Simulation summary

We ran DFT-PBEsol on Ti3CrCN3 (Cm) and found that its atomic volume is 9 Å³ per atom.
We ran DFT-PBEsol on alpha-Zr and found that its unit cell dimension a is 3.183 angstrom, its c-axis length is 5.127 angstrom, its ρ is 6.736 g/cm3, its avg. NN distance r_NN is 3.154 angstrom and its minimum nearest-neighbour distance is 3.154 angstrom. As measured, it has a = 3.23 Å (hexagonal) and a density of 6.49 g/cm³ (hexagonal).
When the (11-20) NaBiSSe surface (R3m) (d_slab = 6.1 Å) is calculated with HSE06@PBE, the ionization energy is 5.0 eV.
When a (001) thin film of MnTe2 (around 8 angstroms thick, outermost manganese swapped out for chromium) is calculated with DFT-r2SCAN, the electronic DOS in a window of about ±0.2 eV centered on the Fermi energy is 0.459 states/eV per atom, the spin polarisation in the vicinity of the Fermi level is 75.40 % and the max. atomic spin moment m_s is 3.487 μB.